{"compound": "wurtzite-derived Zn3WN4", "method": "DFT-r2SCAN", "highest thickness-shear piezoelectric coupling K² [%]": 1.7, "maximum effective transverse piezoelectric stress constant of a clamped thin film [C/m²]": 0.58, "maximum harvesting FOM (e31,f)²/(ε_0ε_r) [GPa]": 2.7}
{"compound": "InGa2As3", "space_group": "Cc, no. 9", "method": "r2SCAN+rVV10 and r2SCAN", "highest thickness-shear piezoelectric coupling K² [%]": 0.4, "maximum effective transverse piezoelectric stress constant of a clamped thin film [C/m²]": 0.16, "maximum harvesting FOM (e31,f)²/(ε_0ε_r) [GPa]": 0.19}
{"compound": "ordered Hf0.875Ti0.125O2", "space_group": "P1, no. 1", "method": "DFT-r2SCAN", "highest thickness-shear piezoelectric coupling K² [%]": 18.6, "maximum effective transverse piezoelectric stress constant of a clamped thin film [C/m²]": 4.10, "maximum harvesting FOM (e31,f)²/(ε_0ε_r) [GPa]": 60.0}
{"compound": "BiScO3", "space_group": "R3m", "method": "DFT-r2SCAN", "highest thickness-shear piezoelectric coupling K² [%]": 41.2, "maximum effective transverse piezoelectric stress constant of a clamped thin film [C/m²]": 1.83, "maximum harvesting FOM (e31,f)²/(ε_0ε_r) [GPa]": 17.6}
{"compound": "AgCu2VSe4", "space_group": "P-42m, no. 111", "method": "DFT-r2SCAN", "highest thickness-shear piezoelectric coupling K² [%]": 1.3, "maximum effective transverse piezoelectric stress constant of a clamped thin film [C/m²]": 0.16, "maximum harvesting FOM (e31,f)²/(ε_0ε_r) [GPa]": 0.39}
{"compound": "ZnGaAlTe4", "space_group": "I-4, no. 82", "method": "r2SCAN+rVV10 and r2SCAN", "highest thickness-shear piezoelectric coupling K² [%]": 0.2, "maximum effective transverse piezoelectric stress constant of a clamped thin film [C/m²]": 0.09, "maximum harvesting FOM (e31,f)²/(ε_0ε_r) [GPa]": 0.08}
{"compound": "ordered Mg0.5Zn0.5Te", "space_group": "Pmn21, no. 31", "method": "r2SCAN+rVV10 and r2SCAN", "highest thickness-shear piezoelectric coupling K² [%]": 0.5, "maximum effective transverse piezoelectric stress constant of a clamped thin film [C/m²]": 0.12, "maximum harvesting FOM (e31,f)²/(ε_0ε_r) [GPa]": 0.19}
{"compound": "YWN3", "space_group": "Pmc21, no. 26", "method": "DFT-r2SCAN", "highest thickness-shear piezoelectric coupling K² [%]": 10.6, "maximum effective transverse piezoelectric stress constant of a clamped thin film [C/m²]": 1.56, "maximum harvesting FOM (e31,f)²/(ε_0ε_r) [GPa]": 12.3}
{"compound": "ordered inverse spinel Mg2MnO4", "method": "r2SCAN+U and HSE06", "highest thickness-shear piezoelectric coupling K² [%]": 0.0, "maximum effective transverse piezoelectric stress constant of a clamped thin film [C/m²]": 0.03, "maximum harvesting FOM (e31,f)²/(ε_0ε_r) [GPa]": 0.01}
{"compound": "HgZn3Te4", "space_group": "Pmn21", "method": "r2SCAN+rVV10 and r2SCAN", "highest thickness-shear piezoelectric coupling K² [%]": 0.1, "maximum effective transverse piezoelectric stress constant of a clamped thin film [C/m²]": 0.04, "maximum harvesting FOM (e31,f)²/(ε_0ε_r) [GPa]": 0}
{"compound": "MgCd2O3", "space_group": "Cmc21, no. 36", "method": "DFT-r2SCAN", "highest thickness-shear piezoelectric coupling K² [%]": 36.9, "maximum effective transverse piezoelectric stress constant of a clamped thin film [C/m²]": 2.01, "maximum harvesting FOM (e31,f)²/(ε_0ε_r) [GPa]": 36.1}
{"compound": "CaNi3(CO3)4", "space_group": "R32, no. 155", "method": "r2SCAN+U and HSE06", "highest thickness-shear piezoelectric coupling K² [%]": 5.0, "maximum effective transverse piezoelectric stress constant of a clamped thin film [C/m²]": 0.68, "maximum harvesting FOM (e31,f)²/(ε_0ε_r) [GPa]": 6.6}
{"compound": "ordered ZnSn0.5Ge0.5N2", "space_group": "Pmn21, no. 31", "method": "DFT-r2SCAN", "highest thickness-shear piezoelectric coupling K² [%]": 3.0, "maximum effective transverse piezoelectric stress constant of a clamped thin film [C/m²]": 0.73, "maximum harvesting FOM (e31,f)²/(ε_0ε_r) [GPa]": 5.0}
{"compound": "sodalite-type Mg4P6N12S", "method": "DFT-r2SCAN", "highest thickness-shear piezoelectric coupling K² [%]": 1.3, "maximum effective transverse piezoelectric stress constant of a clamped thin film [C/m²]": 0.29, "maximum harvesting FOM (e31,f)²/(ε_0ε_r) [GPa]": 1.3}
{"compound": "FeV2Se4", "space_group": "Cm, no. 8", "method": "r2SCAN+U and HSE06", "highest thickness-shear piezoelectric coupling K² [%]": 3.7, "maximum effective transverse piezoelectric stress constant of a clamped thin film [C/m²]": 0.53, "maximum harvesting FOM (e31,f)²/(ε_0ε_r) [GPa]": 1.7}
{"compound": "Be2(BO3)(OH)·H2O", "space_group": "P1, no. 1", "method": "r2SCAN+rVV10 and r2SCAN", "highest thickness-shear piezoelectric coupling K² [%]": 7.6, "maximum effective transverse piezoelectric stress constant of a clamped thin film [C/m²]": 0.39, "maximum harvesting FOM (e31,f)²/(ε_0ε_r) [GPa]": 2.8}